A Ga atom (bonded to 5 O at 1.85 to 2.07 Å) (the lower in coupling of 2 such) in amorphous ternary oxide containing indium and gallium in a mole ratio of 1 to 5 (defect-free, melt-quenched sample 1) was studied in LAK on r²SCAN geometries (remark: such values missed their lab check; a learned potential made the glass), where its C_Q (e²qQ/h) of ⁷¹Ga equals -22.0 MHz.

the decomposition of surface-bound CCHCHCHC(C)O to surface-bound CCHCHCC(C)O and hydrogen adatom on Ir(211) was studied in RPBE//rev-vdW-DF2 (remark: not checked against measurements), where its reaction energy with each species adsorbed separately equals -0.26 eV.

substitutional N at the O site in amorphous InGaZnO₄ quenched at 3 K/ps (charge +1, as N bonded to an O, with O bonded to In at 2.16 Å, In at 2.17 Å, and N bonded to Ga at 1.89 Å, Ga at 1.91 Å, In at 2.23 Å) was studied in DFT (r2SCAN) (remark: a learned potential made the glass), where its d(O–N) equals 1.535 Å, its highest local vibrational mode frequency of the defect (harmonic, frozen host) equals 817 cm^-1, its Bader effective charge of that O equals -0.87 e and its Bader effective charge of that N equals -0.97 e.

Within HSE06 on r²SCAN geometries, an O atom (neighbours Zn at 1.94 Å (which has 4 O), Zn at 2.07 Å (5 O), Zn at 2.15 Å (5 O), In at 2.19 Å (5 O); 2.54 Å from the defect) at interstitial H (charge 0; as H on metal; nearest metals Zn at 1.8 Å, Zn at 1.8 Å, Zn at 1.8 Å, In at 2.9 Å and Zn at 3.3 Å) in amorphous In-Ga-Zn-O (In:Ga:Zn = 5:1:6) (remark: a learned potential made the glass; the structure isn't a minimum in HSE06; this form is never the stable one in HSE06) is found to have a spin-up minus spin-down s-electron count in the atomic PAW sphere of 0.005 electrons and an atomic p spin population (PAW sphere) of 0.138 electrons.